{"compound": "the first transition state in the aqueous cleavage of the Si-O bond of Si(OH)2-O in the ring Si(OH)2O(SiH2O)2 (a cluster model of strained SiO2) by two HF", "system": "3 further explicit waters, etchant at 1 mol/L, its parts already together, associative path; at this point: Si-F forms", "method": "ωB97M-V/SMD//B3LYP-D4", "Wiberg bond index of the Si–O bond to the leaving group": 0.69, "charge of the central Si in Knizia's intrinsic atomic orbital scheme [e]": 1.91, "IAO charge on the leaving O [e]": -1.01, "WBI of the forming Si–F bond": 0.23}